Computed values

[r2SCAN] zinc-blende SiGe (F-43m), B on Ge's site next to a vacancy of Si, an ordered alloy, in its lowest form at each charge (remark: the spin is unsure; not checked against measurements): charge-state transition level (0/−1) referenced to the VBM = 0.26 eV, pressure derivative of the (0/-1) level position above the valence-band maximum = -5 meV/GPa, pressure coefficient of E_C − ε(0/-1) = -13 meV/GPa
[CCSD(T)//ωB97X-D3(BJ)] gas-phase dissociative electron attachment e⁻ + TeHPh → TePh⁻ + H (remark: not checked against measurements): thermochemical threshold at 0 K = 0.54 eV
[optB88-vdW//rev-vdW-DF2] reaction 3/13 Al3Ti(s) + Ti(CH3)Cl3(g) → 9/13 AlCl3(s) + TiC(s) + 3/13 TiCl4(g) + 3/2 H2(g) (remark: this method missed its lab check, putting depositions too far uphill): ΔE_rxn (electronic) = -1.78 eV, reaction Gibbs energy at 200 °C with all gaseous species at partial pressures of 1 bar = -1.97 eV, reaction Gibbs energy at 300 °C with all gaseous species at partial pressures of 1 bar = -1.97 eV, reaction Gibbs energy at 400 °C with all gaseous species at partial pressures of 1 bar = -1.96 eV
[unimolecular rate theory on ωB97M-V//PBE0-D3(BJ)] gaseous Ir(CH2CHCHCH2)Cp, N2 bath gas at 100 Pa, reactant at 10 Pa (remark: this method missed its lab check on main-group rates; the fastest channel needs a change of spin, so may be far slower): upper-limit log10 k_tot (k_tot in s⁻¹), single-step unimolecular dissociation, all channels, 100 °C = -40.9, upper-limit log10 k_tot (k_tot in s⁻¹), single-step unimolecular dissociation, all channels, 200 °C = -28.4, upper-limit log10 k_tot (k_tot in s⁻¹), single-step unimolecular dissociation, all channels, 300 °C = -20.1, upper-limit log10 k_tot (k_tot in s⁻¹), single-step unimolecular dissociation, all channels, 400 °C = -14.1, temperature at which the upper bound on the total single-step unimolecular decomposition rate constant reaches 0.01 s⁻¹ = 765 °C